Calculated properties

DFT (PBEsol) run on monoclinic strontium fluoroberyllate (space group No. 14), beryllium-site gallium, site fraction 1/8 (remark: doubtful: two programs disagree under PBEsol) finished: largest single-site spin moment (m_max) = 0.172 μ_B